First-principles data

r2SCAN+rVV10 gives a parallel bilayer of MoSi2N4 midway between AbBcBbA BcCaCcB and AbBcBbA CaAbAaC stacking (layers pressed together at 2 GPa, registry given from bottom to top, anions as capital letters) (remark: not checked against measurements) an energy (enthalpy) relative to AbBcBbA BcCaCcB stacking of 19.39 meV per unit cell and an interlayer spacing d (between the facing atomic planes) of 2.916 Å.